First-principles data

YBiIn2O6 (yttrium bismuth indium oxide) [P-3m1]
functional: SevenNet-l3i5 (machine-learned potential)
shear modulus (Hill average): 48.62 GPa
Young's modulus (Hill average): 129.8 GPa
elastic constant C11: 202.5 GPa
elastic constant C12: 115.2 GPa
elastic constant C13: 97.24 GPa
elastic constant C33: 165.5 GPa

cubic CsLiMoO4
functional: GGA-PBE
shear modulus (Hill average): 11.83 GPa
Young's modulus (Hill average): 31.58 GPa
elastic constant C11: 40.08 GPa
elastic constant C12: 27.66 GPa
elastic constant C44: 18.20 GPa

Mg2SnSiO6 [R3]
functional: rigid-ion Morse (force field)
shear modulus (Hill average): 74.28 GPa
Young's modulus (Hill average): 193.5 GPa
elastic constant C11: 328.5 GPa
elastic constant C12: 140.4 GPa
elastic constant C13: 76.66 GPa
elastic constant C33: 252.6 GPa

BAl5As6 [Pmm2]
functional: SevenNet-0 (machine-learned potential)
shear modulus (Hill average): 33.80 GPa
Young's modulus (Hill average): 87.47 GPa
Poisson's ratio (Hill average): 0.294
Vickers hardness (empirical estimate): 5.104 GPa
longitudinal speed of sound in a polycrystal: 5.533 km/s
transverse speed of sound in a polycrystal: 2.990 km/s

In3AlPSb3 [Pmm2]
functional: PET-OMAD-S (machine-learned potential)
shear modulus (Hill average): 22.75 GPa
Young's modulus (Hill average): 58.82 GPa

AlBiFe2O6 [R3]
functional: CHGNet 0.3.0 (machine-learned potential)
shear modulus (Hill average): 43.89 GPa
Young's modulus (Hill average): 118.7 GPa
elastic constant C11: 220.5 GPa
elastic constant C12: 123.0 GPa
elastic constant C13: 91.04 GPa
elastic constant C33: 171.2 GPa

Cs2CuSbF6 [P4/mmm]
functional: SevenNet-0 (machine-learned potential)
shear modulus (Hill average): 14.64 GPa
Young's modulus (Hill average): 37.87 GPa
elastic constant C11: 85.81 GPa
elastic constant C12: 28.65 GPa
elastic constant C13: 17.95 GPa
elastic constant C33: 26.09 GPa

intermetallic TiCoCu2 [P4mm]
functional: MACE-MPA-0 (machine-learned potential)
shear modulus (Hill average): 39.28 GPa
Young's modulus (Hill average): 108.8 GPa
elastic constant C11: 176.3 GPa
elastic constant C12: 164.9 GPa
elastic constant C13: 127.1 GPa
elastic constant C33: 235.7 GPa

Hg2Zn6S7Se [P3m1]
functional: Stillinger-Weber (force field)
shear modulus (Hill average): 27.84 GPa
Young's modulus (Hill average): 75.15 GPa
elastic constant C11: 123.0 GPa
elastic constant C12: 63.59 GPa
elastic constant C13: 62.05 GPa
elastic constant C33: 130.0 GPa

In3AlN4 (indium aluminum nitride) [P3m1]
functional: GFN1-xTB (tight binding)
shear modulus (Hill average): 30.01 GPa
Young's modulus (Hill average): 80.07 GPa
elastic constant C11: 123.4 GPa
elastic constant C12: 59.48 GPa
elastic constant C13: 55.11 GPa
elastic constant C33: 137.5 GPa

Ga5P4As [Imm2], constrained to the Al5P4As lattice
functional: GFN1-xTB (tight binding)
shear modulus (Hill average): 40.18 GPa
Young's modulus (Hill average): 104.6 GPa

Mg5ZnSe6 (magnesium zinc selenide) [Cmmm]
functional: MACE-MPA-0 (machine-learned potential)
shear modulus (Hill average): 40.82 GPa
Young's modulus (Hill average): 100.7 GPa
Poisson's ratio (Hill average): 0.234
longitudinal speed of sound in a polycrystal: 5.146 km/s
transverse speed of sound in a polycrystal: 3.033 km/s
elastic Debye temperature: 365.0 K